formula, space group, method, remark, result
SrMgGe, Pnma, DFT-r2SCAN, -, elastic constant (C44) 46.9 GPa; elastic constant (C55) 32.0 GPa; elastic constant (C66) 41.2 GPa
SrMg2Ga4, Immm, DFT-r2SCAN, -, elastic constant (C11) 118 GPa; elastic constant (C12) 15.5 GPa; elastic constant (C13) 27.4 GPa; elastic constant (C22) 84.5 GPa; elastic constant (C23) 24.4 GPa; elastic constant (C33) 125 GPa
Sc3IrB7, Cmcm, DFT-r2SCAN, -, elastic constant (C44) 195 GPa; elastic constant (C55) 196 GPa; elastic constant (C66) 183 GPa
Zn2(TeO3)F2, Pnma, DFT-r2SCAN, -, elastic constant (C44) 39.7 GPa; elastic constant (C55) 39.8 GPa; elastic constant (C66) 50.0 GPa
Ca2Pd5Bi, I4mm, DFT-r2SCAN, -, elastic constant (C11) 101 GPa; elastic constant (C12) 75.5 GPa; elastic constant (C13) 71.2 GPa; elastic constant (C33) 86.6 GPa; elastic constant (C44) 29.0 GPa; elastic constant (C66) 14.7 GPa
Mn2Fe5, P-1, DFT-r2SCAN, -, elastic constant (C24) 0.2 GPa; elastic constant (C25) 1.3 GPa; elastic constant (C26) 49.8 GPa; elastic constant (C34) -3.6 GPa; elastic constant (C35) -22.7 GPa; elastic constant (C36) -9.0 GPa
TaV2Rh, Ama2, DFT-r2SCAN, -, elastic constant (C44) 157 GPa; elastic constant (C55) 89.3 GPa; elastic constant (C66) 90.9 GPa
Mg5Zn2, C2/c, DFT-r2SCAN, elastically unstable, elastic constant (C44) 19.3 GPa; elastic constant (C55) 27.3 GPa; elastic constant (C66) 6.4 GPa; elastic constant (C15) 5.0 GPa; elastic constant (C25) -3.4 GPa; elastic constant (C35) 2.0 GPa
Cu3GeSe3S, Cm, DFT-r2SCAN, -, elastic constant (C46) -0.2 GPa
MgAl6O10, Cm, DFT-r2SCAN, -, elastic constant (C46) -45.7 GPa
Pd4CuIn3, P4/mmm, DFT-r2SCAN, -, elastic constant (C11) 155 GPa; elastic constant (C12) 140 GPa; elastic constant (C13) 129 GPa; elastic constant (C33) 177 GPa; elastic constant (C44) 62.4 GPa; elastic constant (C66) 69.4 GPa
HgP2, P4_32_12, DFT-r2SCAN, -, elastic constant (C11) 92.9 GPa; elastic constant (C12) 46.1 GPa; elastic constant (C13) 47.8 GPa; elastic constant (C33) 111 GPa; elastic constant (C44) 37.1 GPa; elastic constant (C66) 43.6 GPa
SrRu4Sn6, I-42m, DFT-r2SCAN, -, elastic constant (C11) 194 GPa; elastic constant (C12) 69.6 GPa; elastic constant (C13) 84.7 GPa; elastic constant (C33) 195 GPa; elastic constant (C44) 67.5 GPa; elastic constant (C66) 45.9 GPa
AgGa9Al2, C2/m, DFT-r2SCAN, -, elastic constant (C11) 77.4 GPa; elastic constant (C12) 55.8 GPa; elastic constant (C13) 55.5 GPa; elastic constant (C22) 73.1 GPa; elastic constant (C23) 45.0 GPa; elastic constant (C33) 131 GPa
TiZn6, R-3m, DFT-r2SCAN, -, elastic constant (C11) 187 GPa; elastic constant (C12) 58.2 GPa; elastic constant (C13) 48.2 GPa; elastic constant (C33) 168 GPa; elastic constant (C44) 26.3 GPa; elastic constant (C14) -8.0 GPa
TiMn3Ga2C2, P3m1, DFT-r2SCAN, -, elastic constant (C11) 292 GPa; elastic constant (C12) 86.3 GPa; elastic constant (C13) 97.8 GPa; elastic constant (C33) 295 GPa; elastic constant (C44) 106 GPa; elastic constant (C14) -5.5 GPa
MgAu2Al, P4/mmm, DFT-r2SCAN, -, elastic constant (C11) 183 GPa; elastic constant (C12) 62.0 GPa; elastic constant (C13) 106 GPa; elastic constant (C33) 132 GPa; elastic constant (C44) 54.1 GPa; elastic constant (C66) 14.8 GPa
Pd13B2, P-1, DFT-r2SCAN, -, elastic constant (C45) 3.8 GPa; elastic constant (C46) 2.3 GPa; elastic constant (C56) -5.2 GPa
BaCu9Sn4, I4/mcm, DFT-r2SCAN, -, elastic constant (C11) 169 GPa; elastic constant (C12) 79.3 GPa; elastic constant (C13) 55.4 GPa; elastic constant (C33) 178 GPa; elastic constant (C44) 55.8 GPa; elastic constant (C66) 61.5 GPa
ordered SrSn0.25Si0.75, Pmm2, DFT-r2SCAN, -, elastic constant (C44) 27.7 GPa; elastic constant (C55) 26.7 GPa; elastic constant (C66) 44.5 GPa
Ca2MgO3, Immm, DFT-r2SCAN, -, elastic constant (C44) 88.6 GPa; elastic constant (C55) 76.6 GPa; elastic constant (C66) 89.9 GPa
clinohedrite (CaZnSiO4·H2O), -, DFT-r2SCAN, -, elastic constant (C11) 150 GPa; elastic constant (C12) 61.6 GPa; elastic constant (C13) 66.6 GPa; elastic constant (C22) 132 GPa; elastic constant (C23) 76.3 GPa; elastic constant (C33) 191 GPa
Co3(PO4)2·H2O, P21/c, r2SCAN+U, -, elastic constant (C44) 36.6 GPa; elastic constant (C55) 30.5 GPa; elastic constant (C66) 30.5 GPa; elastic constant (C15) 4.4 GPa; elastic constant (C25) 4.3 GPa; elastic constant (C35) 5.4 GPa
Sr3NiScO6, C2/c, r2SCAN+U, -, elastic constant (C46) -15.2 GPa
C3H9AsN6O4, P-1, r2SCAN+rVV10, -, elastic constant (C44) 16.8 GPa; elastic constant (C55) 13.0 GPa; elastic constant (C66) 14.8 GPa; elastic constant (C14) -0.6 GPa; elastic constant (C15) -3.8 GPa; elastic constant (C16) 5.7 GPa
BaSrAuSi3, Fmmm, DFT-r2SCAN, -, elastic constant (C44) 37.7 GPa; elastic constant (C55) 61.4 GPa; elastic constant (C66) 32.8 GPa
TaPt5, C2/m, DFT-r2SCAN, -, elastic constant (C46) 4.6 GPa
TlCuThSe3, Cmcm, r2SCAN+rVV10, -, elastic constant (C44) 3.6 GPa; elastic constant (C55) 25.4 GPa; elastic constant (C66) 23.3 GPa
La3CrWO6S3, P6_3/m, DFT-r2SCAN, -, elastic constant (C11) 194 GPa; elastic constant (C12) 77.7 GPa; elastic constant (C13) 59.1 GPa; elastic constant (C33) 206 GPa; elastic constant (C44) 53.8 GPa
ZnC2S2O6F6, R-3, r2SCAN+rVV10, -, elastic constant (C11) 44.1 GPa; elastic constant (C12) 4.7 GPa; elastic constant (C13) 10.2 GPa; elastic constant (C33) 45.1 GPa; elastic constant (C44) 8.9 GPa; elastic constant (C14) 0.2 GPa
Sc2CrB6, Pbam, DFT-r2SCAN, -, elastic constant (C11) 548 GPa; elastic constant (C12) 73.0 GPa; elastic constant (C13) 65.0 GPa; elastic constant (C22) 534 GPa; elastic constant (C23) 66.7 GPa; elastic constant (C33) 410 GPa
wurtzite BeTe, P63mc, DFT-r2SCAN, -, elastic constant (C11) 120 GPa; elastic constant (C12) 33.6 GPa; elastic constant (C13) 20.6 GPa; elastic constant (C33) 140 GPa; elastic constant (C44) 35.3 GPa